Simulation summary

Calculations on the elementary step Al(CH3)3* → Al(CH3)2* + CH3* on Mo(321) at an Br precoverage of 6.3 nm⁻² (in-plane cell area 1.11 nm²) with harmonic transition-state theory on RPBE//rev-vdW-DF2 (remark: may be too fast, as any rise to the separated fragments isn't counted) yield a log10(reaction probability per collision from the gas) at 300 °C, site blocking by the layer ignored of -20.0.
Calculations on the surface step Co(CH2CHCH2)(CO)3(ads) → Co(CO)3(ads) + CH2CHCH2(ads) on Co/Si-terminated CoSi(100) with a preadsorbed CH2CHCH2 coverage of 2.6 nm⁻² (in-plane cell area 1.56 nm²) with harmonic transition-state theory on optB88-vdW//rev-vdW-DF2 (remark: the same calculation in rev-vdW-DF2 missed its lab check on clean surfaces' barriers; any barrier to entering the layer is left out; may be too fast, as any rise to the separated fragments isn't counted) yield a log10(reaction probability per collision from the gas) at 300 °C, site blocking by the layer ignored of -3.1.
With harmonic transition-state theory on RPBE//rev-vdW-DF2, we obtain for the dissociation of adsorbed CH3OH into adsorbed CH2OH and H on Ru(10-15) with 1.8 preadsorbed Cp ligands per nm² (in-plane cell area 1.69 nm²) (remark: the barrier may be too high, as the path starts above the reactants' lowest state; any barrier to entering the layer is left out) a log10(reaction probability per collision from the gas) at 300 °C, site blocking by the layer ignored of -8.7.
Calculations on the reaction RhCp(CO)2* → Rh(cyclo[CCHCHCHCH])(CO)2* + H* on Rh(100) with harmonic transition-state theory on optB88-vdW//rev-vdW-DF2 (remark: the same calculation in rev-vdW-DF2 missed its lab check on barriers) yield a log10 of the reaction probability per gas-surface collision at 300 °C of 0.0.
With harmonic transition-state theory on rev-vdW-DF2, we obtain for the elementary step CH3CH2OH* → CH3CH2O* + H* on PF3-covered Ir(111) with 2.9 preadsorbed PF3 per nm² (in-plane cell area 1.03 nm²) (remark: this method missed its lab check on clean surfaces' barriers; any barrier to entering the layer is left out) a log10(reaction probability per collision from the gas) at 300 °C, site blocking by the layer ignored of -1.7.
Calculations on the surface reaction SiCl4* → SiCl3* + Cl* on silicon-terminated CoSi2(111) precovered with 3.4 acac/nm² (1.49 nm² cell, acac: acetylacetonate) with harmonic transition-state theory on rev-vdW-DF2 (remark: this method missed its lab check on clean surfaces' barriers; the layer has a lower arrangement that the search missed; the barrier may be too high, as the path starts above the reactants' lowest state; the surface itself rearranges; counts from the reactant's rearranged layer; the top may be too high, as its layer is in a higher form than the reactant's; the barrier may be too low, as DFT didn't follow the whole path; may be too fast, as any rise to the separated fragments isn't counted) yield a log10(reaction probability per collision from the gas) at 300 °C, site blocking by the layer ignored of -9.5.
Calculations on the reaction Cu(hfac)2* → Cu(CF3C(O)CC(CF3)O)(hfac)* + H* on Al-terminated θ-CuAl2(001) precovered with 10.9 H per nm² (1.83 nm² cell, hfac: hexafluoroacetylacetonate) with harmonic transition-state theory on optB88-vdW//rev-vdW-DF2 (remark: the same calculation in rev-vdW-DF2 missed its lab check on clean surfaces' barriers; the barrier may be too high, as the path starts above the reactants' lowest state; the surface itself rearranges; the layer rearranges into a higher form than its reference, and a lower one may exist; a lower path, on which other bonds change too, may exist; may be too fast, as any rise to the separated fragments isn't counted; further bonds break past the saddle) yield a log10(reaction probability per collision from the gas) at 300 °C, site blocking by the layer ignored of 0.0.
Calculations on loss of CO from adsorbed Ru(CO)5, giving Ru(CO)4* and CO*, on Al-terminated RuAl(100) already carrying 3.1 CH3CH(CH2)CH3 per nm² (in-plane cell area 1.61 nm²) with harmonic transition-state theory on RPBE//rev-vdW-DF2 (remark: may be too fast, as any rise to the separated fragments isn't counted) yield a log10(reaction probability per collision from the gas) at 300 °C, site blocking by the layer ignored of -22.4.
With harmonic transition-state theory on RPBE//rev-vdW-DF2, we obtain for SiH3Cl* → SiH2Cl* + H* on Si-terminated NbSi2(10-12) with 13.7 Si/nm² preadsorbed (in-plane cell area 1.53 nm²) (remark: the layer has a lower arrangement that the search missed) a log10 of the reaction probability per gas-surface collision at 300 °C of -10.5.
Calculations on SiCl2F2* → SiCl2F* + F* on Ru/Si-terminated RuSi(110) (CsCl-type) with 12.3 F per nm² already adsorbed (in-plane cell area 0.97 nm²) with harmonic transition-state theory on r²SCAN+rVV10//rev-vdW-DF2 (remark: the same calculation in rev-vdW-DF2 missed its lab check on clean surfaces' barriers; the layer has a lower arrangement that the search missed; the surface itself rearranges; counts from the reactant's rearranged layer; may include a further rebuilding of the surface; only an estimate, as no saddle converged) yield a log10(reaction probability per collision from the gas) at 300 °C, site blocking by the layer ignored of -20.1.